Simulation summary

[WC] Y4O3 (I4/mmm): formation energy = -2.6 eV/atom